Calculated properties

* In3Al5P6As2 [Pm], substitutional Hf impurity at the In site (site 2 of 3), 1 of 6 replaced: DFT-r2SCAN unit-cell parameter a 6.966 Å, unit-cell edge length b 4.025 Å, c lattice constant 13.28 Å, mean dopant-site bond length (CN = 4) 2.517 Å, ΔV_atom/V_atom -0.046 %
* Sn2GeSi [P21/m]: DFT-r2SCAN volume per atom 27.9 A^3/atom
* magnesium orthovanadate [Cmce], substitutional Ge impurity at the Mg site (site 1 of 2), 1 of 6 replaced: DFT-PBEsol computed largest Eg near the Fermi energy 1.680 eV, computed energy of the lowest unoccupied state relative to the highest occupied state 1.430 eV; vs experiment: undoped Mg3V2O8 (Cmce): optical gap 3.85 eV (fundamental absorption boundary, optical absorption)
* Zr2Ge, (100)-oriented film, thickness t ≈ 8 Å: HSEsol density of states within about 0.2 eV of the Fermi energy 0.903 states/eV per atom
* La8Sb5Te [I-4], substitutional Mo impurity at the Sb site (site 2 of 2), 1 of 10 replaced: DFT-PBEsol density of states within about 0.4 eV of the Fermi energy 0.848 states/eV per atom
* Fe2Co2Pt [R3m]: DFT-r2SCAN unit-cell parameter a 2.666 Å, c lattice constant 30.42 Å
* NbPd [P4/mmm]: PBEsol+DMFT maximum long-time d-shell magnetic moment in the paramagnetic phase 0.164 Bohr magnetons, largest instantaneous d-shell magnetic moment 1.762 Bohr magnetons, m*/m_band 1.135
* Pd5InGe [P4/mmm], substitutional Zn impurity at the Pd site (12-fold site), 1 of 20 replaced: DFT-HSE06 substitution energy -0.13 eV
* K2Pt(111) surface [Fm-3m], film 8.6 angstroms in thickness: HISS ionization energy 3.54 eV
* Ca3PdIn3Sn2(10-10) surface [P-62m], film 19.6 angstroms in thickness: BEEF-vdW (remark: doubtful: it includes the strain energy of another functional's geometry) E_surf 0.66 J/m^2
* CsTaP2O8 [C2/m], Ge substituting for P, 1 in 6: DFT-r2SCAN M_tot per cell 1 Bohr magnetons, maximum local spin moment 0.776 Bohr magnetons
* CrPd5P [P4/mmm], neutral P vacancy defect, 28-site supercell: DFT-r2SCAN density of states within about 0.4 eV of the Fermi energy 0.761 states/eV per atom, degree of spin polarisation around EF 45.47 %, M_tot per cell 13.46 Bohr magnetons, maximum local spin moment 3.507 Bohr magnetons